Simulation summary

Task: estimate the r2SCAN+rVV10 result for the reaction Y-O + HCl → Y-Cl + H-O of one molecule with one Y-O bond in amorphous Y2O3 (at one 2.22 Å bond picked as typical, with the attacked Y bonded to 6 O, and the leaving O to 4 Y at angles of 104°, 106° and 135° to the bond, in the product) (remark: a learned potential made the glass; other bonds change too; the molecule falls apart with no barrier; the attacked bond doesn't fully break).
Answer: Bader charge on the attacked Y atom 2.20 e, QTAIM charge of the leaving O atom -1.40 e, Bader charge of the chlorine from the molecule -0.78 e and partial charge (Bader) on the transferred H 0.59 e